Calculated properties

When the aqueous equilibrium [Ni(H2O)6]²⁺ + C2O4²⁻ ⇌ [Ni(C2O4)(H2O)4] + 2 H2O (ligand, in any protonation state: oxalate) is calculated with PBE0-D3(BJ)/SMD//B3LYP-D4 with 12 explicit outer waters (remark: the same calculation in ωB97M-V/SMD missed its lab check; the method's mean absolute error on like measurements is 2.2 log units), the lg K for complex formation at 25 °C is 9.4.
We ran ωB97M-V/SMD//B3LYP-D4 with 12 explicit outer waters on the aqueous equilibrium [Zn(H2O)6]²⁺ + NH3 ⇌ [Zn(NH3)(H2O)5]²⁺ + H2O (remark: this method missed its lab check; the method's mean absolute error on like measurements is 1.8 log units) and found that its lg K for complex formation at 25 °C is 5.2 and its ΔrG° at 25 °C is -29.9 kJ mol⁻¹.
We ran LC-ωPBE-D3(BJ)/SMD//B3LYP-D4 with no outer waters on the reaction [RhCl5(H2O)]²⁻ + Cl⁻ ⇌ [RhCl6]³⁻ + H2O in aqueous solution (remark: the same calculation in ωB97M-V/SMD missed its lab check; the method's mean absolute error on like measurements is 8.8 log units) and found that its lg K for complex formation at 25 °C is -2.3.
When the complexation reaction [SnCl2(H2O)2] + Cl⁻ → [SnCl3]⁻ + 2 H2O in water is calculated with r2SCAN-D4/SMD//B3LYP-D4 with 12 explicit outer waters (remark: the same calculation in ωB97M-V/SMD missed its lab check; the method's mean absolute error on like measurements is 1.9 log units), the lg K for complex formation at 25 °C is 1.7.
When the aqueous equilibrium [In(H2O)6]³⁺ + P2O7⁴⁻ ⇌ [In(HP2O7)(OH)(H2O)3]⁻ + 2 H2O (ligand, in any protonation state: pyrophosphate) is calculated with ωB97M-V/SMD//B3LYP-D4 with no outer waters (remark: this method missed its lab check; the method's mean absolute error on like measurements is 8.1 log units), the lg K for complex formation at 25 °C is 41.8 and the ΔrG° at 25 °C is -238.8 kJ mol⁻¹.
We ran ωB97M-V/SMD//B3LYP-D4 with 12 explicit outer waters on the formation of [Hg(C3H4N2)(OH)(H2O)2]⁺ from [Hg(H2O)6]²⁺ and C3H3N2⁻ with release of 3 H2O in aqueous solution (ligand, in any protonation state: imidazole) (remark: this method missed its lab check; the method's mean absolute error on like measurements is 1.8 log units) and found that its lg K for complex formation at 25 °C is 19.1 and its ΔrG° at 25 °C is -109.2 kJ mol⁻¹.
When the reaction [Co(NH3)5(H2O)]³⁺ + NH3 ⇌ [Co(NH3)6]³⁺ + H2O in aqueous solution is calculated with DLPNO-CCSD(T)/CBS//B3LYP-D4 plus ωB97M-V/SMD solvation with no outer waters (remark: the same calculation in ωB97M-V/SMD missed its lab check; the method's mean absolute error on like measurements is 9.5 log units), the lg K for complex formation at 25 °C is 8.6.
We ran LC-ωPBE-D3(BJ)/SMD//B3LYP-D4 with no outer waters on the aqueous equilibrium [AgCl2]⁻ + Cl⁻ ⇌ [AgCl3]²⁻ (remark: the same calculation in ωB97M-V/SMD missed its lab check; the method's mean absolute error on like measurements is 8.8 log units) and found that its lg K for complex formation at 25 °C is -0.5.
When [Ag(H2O)5]⁺(aq) + C3H2O4²⁻(aq) ⇌ [Ag(C3H2O4)(H2O)2]⁻(aq) + 3 H2O (ligand, in any protonation state: malonate) is calculated with DLPNO-CCSD(T)/CBS//B3LYP-D4 plus ωB97M-V/SMD solvation with no outer waters (remark: the same calculation in ωB97M-V/SMD missed its lab check; the method's mean absolute error on like measurements is 9.5 log units; a structure keeps a stray imaginary mode), the lg K for complex formation at 25 °C is 8.5.
When the aqueous-phase ligand exchange between [CoCl3(H2O)3] and Cl⁻ yielding [CoCl4(H2O)2]⁻ + H2O is calculated with PBE0-D3(BJ)/SMD//B3LYP-D4 with no outer waters (remark: the same calculation in ωB97M-V/SMD missed its lab check; the method's mean absolute error on like measurements is 8.8 log units; a closed shell was kept, though an open one is lower; a structure keeps a stray imaginary mode), the lg K for complex formation at 25 °C is 4.7.
When aqueous complex formation ([Fe(H3SiO4)(H2O)5]^2+ + H3SiO4^- = [Fe(H3SiO4)2(H2O)4]^+ + H2O) (ligand, in any protonation state: silicate) is calculated with r2SCAN-D4/SMD//B3LYP-D4 with no outer waters (remark: the same calculation in ωB97M-V/SMD missed its lab check; the method's mean absolute error on like measurements is 8.8 log units), the lg K for complex formation at 25 °C is 18.2.
When the aqueous equilibrium [Cu(H2O)6]²⁺ + C3H5NO2S²⁻ ⇌ [Cu(C3H5NO2S)(H2O)3] + 3 H2O (ligand, in any protonation state: L-cysteinate) is calculated with r2SCAN-D4/SMD//B3LYP-D4 with 12 explicit outer waters (remark: the same calculation in ωB97M-V/SMD missed its lab check; the method's mean absolute error on like measurements is 1.9 log units), the lg K for complex formation at 25 °C is 23.2.
We ran r2SCAN-D4/SMD//B3LYP-D4 with no outer waters on the reaction of [Fe(H2O)6]²⁺ with C3H2O4²⁻ in water to give [Fe(C3H2O4)(H2O)4] and 2 H2O (ligand, in any protonation state: malonate) (remark: the same calculation in ωB97M-V/SMD missed its lab check; the method's mean absolute error on like measurements is 8.8 log units) and found that its lg K for complex formation at 25 °C is 13.7.
When the formation of [Ni(C6H4NO2)(H2O)4]⁺ from [Ni(H2O)6]²⁺ and C6H4NO2⁻ with release of 2 H2O in aqueous solution (ligand, in any protonation state: picolinate) is calculated with ωB97M-V/SMD//B3LYP-D4 with no outer waters (remark: this method missed its lab check; the method's mean absolute error on like measurements is 8.1 log units), the lg K for complex formation at 25 °C is 13.5 and the ΔrG° at 25 °C is -76.9 kJ mol⁻¹.
We ran ωB97M-V/C-PCM//B3LYP-D4 with no outer waters on the aqueous complexation equilibrium Cu(H2O)4⁺ + C2H4N4 = Cu(C2H4N4)(H2O)2⁺ + 2 H2O (ligand, in any protonation state: 3-amino-1,2,4-triazole) (remark: the same calculation in ωB97M-V/SMD missed its lab check) and found that its lg K for complex formation at 25 °C is 6.9.
When the aqueous equilibrium [Ga(H2O)6]³⁺ + H2NSO3⁻ ⇌ [Ga(H2NSO3)(H2O)5]²⁺ + H2O (ligand, in any protonation state: sulfamate) is calculated with ωB97M-V/SMD//B3LYP-D4 with no outer waters (remark: this method missed its lab check; the method's mean absolute error on like measurements is 8.1 log units), the lg K for complex formation at 25 °C is 4.1 and the ΔrG° at 25 °C is -23.4 kJ mol⁻¹.
We ran PBE0-D3(BJ)/SMD//B3LYP-D4 with no outer waters on the aqueous complexation reaction [Bi(H2O)8]³⁺ + F⁻ = [BiF(H2O)7]²⁺ + H2O (remark: the same calculation in ωB97M-V/SMD missed its lab check; the method's mean absolute error on like measurements is 8.8 log units) and found that its lg K for complex formation at 25 °C is 20.9.
We ran ωB97M-V/C-PCM//B3LYP-D4 with no outer waters on aqueous complex formation ([Fe(H2O)6]^2+ + C2H3O2^- = [Fe(C2H3O2)(H2O)5]^+ + H2O) (ligand, in any protonation state: acetate) (remark: the same calculation in ωB97M-V/SMD missed its lab check) and found that its lg K for complex formation at 25 °C is 11.8.
When the aqueous complexation of [Cu(H2O)6]²⁺ by C3H10N2 yielding [Cu(C3H10N2)(H2O)3]²⁺ + 3 H2O (ligand, in any protonation state: 1,3-diaminopropane) is calculated with PBE0-D3(BJ)/SMD//B3LYP-D4 with no outer waters (remark: the same calculation in ωB97M-V/SMD missed its lab check; the method's mean absolute error on like measurements is 8.8 log units; a structure keeps a stray imaginary mode), the lg K for complex formation at 25 °C is 20.3.
We ran ωB97M-V/SMD//B3LYP-D4 with 12 explicit outer waters plus a DLPNO-CCSD(T) correction found without them on the aqueous equilibrium [TeCl5]⁻ + Cl⁻ ⇌ [TeCl6]²⁻ (remark: the same calculation in ωB97M-V/SMD missed its lab check; the method's mean absolute error on like measurements is 2.3 log units) and found that its lg K for complex formation at 25 °C is 1.0.
We ran ωB97M-V/SMD//B3LYP-D4 with no outer waters on the aqueous equilibrium [TiCl4(H2O)2] + Cl⁻ ⇌ [TiCl5(H2O)]⁻ + H2O (remark: this method missed its lab check; the method's mean absolute error on like measurements is 8.1 log units) and found that its lg K for complex formation at 25 °C is 5.7 and its ΔrG° at 25 °C is -32.3 kJ mol⁻¹.
We ran LC-ωPBE-D3(BJ)/SMD//B3LYP-D4 with no outer waters on the aqueous equilibrium [Ce(H2O)9]⁴⁺ + C2H3O2⁻ ⇌ [Ce(C2H4O2)(OH)(H2O)7]³⁺ + H2O (ligand, in any protonation state: acetate) (remark: the same calculation in ωB97M-V/SMD missed its lab check; the method's mean absolute error on like measurements is 8.8 log units) and found that its lg K for complex formation at 25 °C is 16.4.
We ran LC-ωPBE-D3(BJ)/SMD//B3LYP-D4 with no outer waters on the substitution of F⁻ for H2O in [MoF2(H2O)4]⁺ to form [MoF3(H2O)3] in aqueous solution (remark: the same calculation in ωB97M-V/SMD missed its lab check; the method's mean absolute error on like measurements is 8.8 log units) and found that its lg K for complex formation at 25 °C is 14.7.
We ran ωB97M-V/SMD//B3LYP-D4 with 12 explicit outer waters on aqueous complex formation ([Mn(H2O)6]^2+ + H2PO4^- = [Mn(H2PO4)(H2O)5]^+ + H2O) (ligand, in any protonation state: phosphate) (remark: this method missed its lab check; the method's mean absolute error on like measurements is 1.8 log units) and found that its lg K for complex formation at 25 °C is 2.1 and its ΔrG° at 25 °C is -12.0 kJ mol⁻¹.